Simulation summary

RPBE//r2SCAN+rVV10 gives the reaction O-Ta(NMe2)4* + OH → O-Ta(NMe2)3(NMeCH2)* + H2O (hydrogen abstraction by a radical; following O-H* + Ta(NMe2)5 → O-Ta(NMe2)4* + HNMe2; the grafted Ta is bonded to one O of the surface) on α-cristobalite SiO2(101) with 4.9 single silanols per nm² (1.63 nm² cell) (remark: not checked against measurements; no saddle was found) an overall barrier (largest rise from any state to a later one, desorption included) of 0.06 eV. r2SCAN+rVV10 predicts that the etch step *Ni + *Cl → NiCl(g) (the Ni is an adatom, and takes Cl from the terrace) on Ni(111) with 1.2 Cl/nm² on the terrace (cell area 0.83 nm²) (remark: not checked against measurements; a higher saddle may lie on the way; the open-shell product is less sure) has an overall barrier (largest rise from any state to a later one, desorption included) of 3.62 eV. r2SCAN+rVV10 on rescaled rev-vdW-DF2 geometries predicts that inward P diffusion at stepped Rh(211) (areal density 1.4 P nm⁻², inward hop from the lowest-energy on-surface site to the lowest-energy site between 2.15 and 4.3 Å deep) (remark: not checked against measurements; the slab may have a lower magnetic state; a lower route may have been missed) has an overall barrier (without zero-point energy) of 4.19 eV. HSE06-D3(BJ)//r2SCAN+rVV10 gives the etch step *OH + *OH → *O + H2O(g) (H2O forming from OH and a neighbouring OH; once the site has reacted with 2 HBr) on bare amorphous HfO2 (1.19 nm² cell) (remark: not checked against measurements; a higher saddle may lie on the way; one patch of a glass that a learned potential made; the initial surface may have a lower form) an overall barrier (largest rise from any state to a later one, desorption included) of 1.70 eV.